LaHS2 (110) (P2_1/m), slab thickness = 10.1 Å
functional: HSEsol
remark: doubtful: it includes the strain energy of another functional's geometry
surface energy: 0.8 J m-2

NiCu4Al2 (010) (Cm), slab thickness = 5.4 Å
functional: HSEsol
remark: doubtful: it includes the strain energy of another functional's geometry
surface energy: 1.8 J m-2

Co2NiCu (100) (I-4m2), slab thickness = 5.3 Å
functional: r2SCAN
remark: doubtful: it includes the strain energy of another functional's geometry
surface energy: 2.3 J m-2

Ni4Cu3Al (I4/mmm), (100) surface, 5.4 Å film
functional: EAM (force field)
surface energy: 1.6 J m-2

Ti5Pt4Pd (110) (P4/mmm), slab thickness = 7.9 Å
functional: PET-OMat-S (machine-learned potential)
surface energy: 1.9 J m-2

Sc5GaN6 (010) (C2/m), slab thickness = 4.7 Å
functional: PBEsol
surface energy: 3.2 J m-2

Ru2Co (0001) (P-3m1), slab thickness = 6.3 Å
functional: MS-B86bl
remark: doubtful: it includes the strain energy of another functional's geometry
surface energy: 2.5 J m-2

Zr2InN (001) (Cmcm), slab thickness = 6.9 Å
functional: r2SCAN
surface energy: 1.3 J m-2

MgPt2In (100) (I4/mmm), slab thickness = 10.4 Å
functional: PBEsol
surface energy: 1.4 J m-2

BaPt2AsSb (010) (P2_1/m), slab thickness = 9.3 Å
functional: WC
remark: doubtful: it includes the strain energy of another functional's geometry
surface energy: 0.8 J m-2

plutonium (110) (Fddd), slab thickness = 10.3 Å
functional: PBEsol+SOC
surface energy: 2.0 J m-2

Nb (P63/mmc), (10-10) surface, 14.1 Å film
functional: EAM (force field)
surface energy: 1.6 J m-2
experiment: Nb (Im-3m): mean surface energy 2.1 J/m² (high temperature, printed temperature unit doubtful)

CaAuBiSe3 (100) (P2_1/m), slab thickness = 15.1 Å
functional: PBEsol+D3
remark: doubtful: it includes the strain energy of another functional's geometry
surface energy: 0.8 J m-2

MgAgSn (110) (I4/mmm), slab thickness = 6.8 Å
functional: PBEsol
surface energy: 0.8 J m-2

TiNbGe (10-10) (P-62m), slab thickness = 5.9 Å
functional: r2SCAN+SOC
remark: doubtful: it includes the strain energy of another functional's geometry
surface energy: 2.5 J m-2

La5As4S (I4/mmm), (110) surface, 9.1 Å film
functional: HSE06
remark: doubtful: it includes the strain energy of another functional's geometry
surface energy: 0.6 J m-2

Fe2RhAu (100) (I4/mmm), slab thickness = 7.6 Å
functional: AM05
remark: doubtful: it includes the strain energy of another functional's geometry
surface energy: 2.4 J m-2

In3Ga2PSb4 (100) (Imm2), slab thickness = 8.8 Å
functional: HSE06
remark: doubtful: it includes the strain energy of another functional's geometry
surface energy: 0.4 J m-2

MgMnSi (100) (P4/nmm), slab thickness = 9.5 Å
functional: MACE-MPA-0 (machine-learned potential)
surface energy: 1.3 J m-2

Sc5SeS5 (100) (C2/m), slab thickness = 16.4 Å
functional: r2SCAN
surface energy: 1.5 J m-2

Zn2Ge3O8 (100) (C2/m), slab thickness = 4.8 Å
functional: LDA
remark: doubtful: it includes the strain energy of another functional's geometry
surface energy: 0.7 J m-2

Ag8P (I4/mmm), (110) surface, 12.1 Å film
functional: PET-OMat-S (machine-learned potential)
surface energy: 0.9 J m-2

CsRbTlSb (Imm2), (010) surface, 9.3 Å film
functional: optB88-vdW
remark: doubtful: it includes the strain energy of another functional's geometry
surface energy: 0.3 J m-2

MnP-type tungsten phosphide (010) (Pnma), slab thickness = 4.8 Å
functional: PBEsol
surface energy: 2.3 J m-2